DFT results

MACE-MPA-0 (machine-learned potential) run on InGaAs2O8 (space group Immm, No. 71) finished: formation energy = -1.49 eV per atom
DFT-PBEsol run on KRhS2 (space group P-3m1) finished: bulk modulus K = 72 GPa
DFT-r2SCAN run on Mn2AlGe (space group I4mm, No. 107), +1% strain applied along the [110] axis (remark: doubtful: the average over energy may be far from the value at the Fermi level itself, and can even change the other way) finished: N(E) within ~0.2 eV of E_F = 0.595 states/eV per atom
WC run on Heusler NbCo2Al (space group Fm-3m), -0.8% biaxial strain in the (001) plane finished: net magnetic moment μ = 0.47 μB per atom [experiment: unstrained NbCo2Al (L2_1, Fm-3m): saturation moment per atom = 0.338 μB]
DFT-PBEsol run on Rb2ZrF4Cl2 (space group C2/m) finished: isotropic shear modulus μ (Hill approximation) = 8.35 GPa, Young's modulus E in the Hill approximation = 21.28 GPa, polycrystalline Poisson's ratio ν (Hill average) = 0.275, polycrystalline P-wave velocity = 2.828 km s⁻¹, transverse elastic wave velocity in the polycrystal = 1.575 km s⁻¹
revTPSS run on MgScTa (space group P3m1, No. 156) finished: formation energy = 0.19 eV per atom
r²SCAN+D3(BJ) run on ZrPtS3Te (space group P3m1, No. 156), under biaxial strain of +1% in the (0001) plane finished: lowest q = 0 optical phonon frequency ν_opt (minus sign if imaginary) = 28.43 cm-1
HISS run on CaIn2SnO6 (space group R3, No. 146), at 3 GPa finished: volume = 12.5 Å3/atom